Simulation summary

At the r2SCAN+SOC level, a (101) slab of tantalum niobium germanide (TaNb2Ge2) in P4/mbm (9.4 Å film) (remark: doubtful: it includes the strain energy of another functional's geometry) shows a surface energy γ of 2.16 J m⁻².

According to HSE03, a (010) surface slab of palladium telluride (Pd3Te2) (about 11 Å thick, with S for the outermost Te) has a calculated bandgap energy of 0.00 eV.

According to DFT (r2SCAN), molybdenum sesquisulfide in P21/m has a ΔH_f of -0.83 eV per atom. In experiments on it, the formation enthalpy is -98 kcal/mol (298 K).

According to DFT (r2SCAN), a (100) slab of ruthenium niobium oxide (RuNbO4) in P-421m (9.6 Å film) has a mean nearest-neighbour distance of 1.902 Å, a z_max − z_min of the slab's atomic positions of 9.416 Å and a shortest interatomic distance d_min of 1.830 Å.

According to r2SCAN+D3(BJ), Sc substituting for Ti (14-fold site) in Ti in P6/mmm (1 in 36) has a ΔE_sub of 0.27 eV.

According to PBEsol+DMFT, a (100) surface slab of V2Al3 intermetallic (about 9 Å thick ({310} on the underlying cubic axes)) has a calculated bandgap energy of 0.00 eV.

At the hybrid DFT (HSE06) level, Na2H2Cl3F in Pm shows a mixing energy relative to NaHF2 and NaHCl2 in the Pnnm structure of 14.77 meV/atom.

At the DFT (r2SCAN) level, Hf5TiMo2C4N4 in C2 shows a ΔH_f of -1.27 eV per atom.

At the DFT (r2SCAN) level, a (101) surface slab of platinum silicide (about 8 Å thick) shows an average DOS within approximately ±0.2 eV of the Fermi level of 0.440 states/eV per atom.

At the optPBE-vdW level, a (100) slab of Pt4CuGa intermetallic in C2/m (16.5 Å film) shows an average DOS within approximately ±0.2 eV of the Fermi level of 0.639 states/eV per atom.

According to DFT (LDA), chlorine replacing carbon (4-fold site) in Al8C3N4 in R-3m (1 in 12) (remark: doubtful: it includes the strain energy of another functional's geometry) has a ΔE_sub of 1.01 eV.

At the DFT (r2SCAN) level, magnesium tungsten selenide (MgWSe4) in P2/c shows an average bond length from W to its 6 closest atoms of 2.515 Å.

At the hybrid DFT (HSE06) level, gold replacing palladium (site 1 of 2) in palladium trifluoride in P321 (1 in 9) (remark: doubtful: the cell isn't fully relaxed) shows an average DOS within approximately ±0.4 eV of the Fermi level of 0.153 states/eV per atom.

According to DFT (PBEsol), TeSeO4 in C2221 (remark: doubtful) has a hole effective mass m_h* harmonically averaged over directions of 2.518 m0.

According to HISS, the neutral manganese vacancy in MnPt4Pd3 intermetallic in I4/mmm (32-atom cell) has an average DOS within approximately ±0.4 eV of the Fermi level of 0.470 states/eV per atom, a spin polarization near the Fermi level of -41.43 %, a net magnetic moment of the simulation cell (spin only) of 25.34 Bohr magnetons and a largest single-site spin moment (m_max) of 4.446 Bohr magnetons.

According to PET-MAD-S 1.6 (machine-learned potential), TiZn2Ag4GeSe8 in C2 has an arithmetic mean of the Voigt and Reuss shear moduli of 13.56 GPa, an E_VRH of 37.43 GPa, a maximum zone-centre phonon frequency ω_max of the modelled cell of 315.8 cm^-1, a mixing energy relative to Ag2ZnGeSe4 and Ag2ZnTiSe4 in the I-4 structure of -1.034 meV/atom, a Poisson's ratio (Voigt–Reuss–Hill average) of 0.380 and a longitudinal sound speed in the polycrystalline material of 3.576 km/s.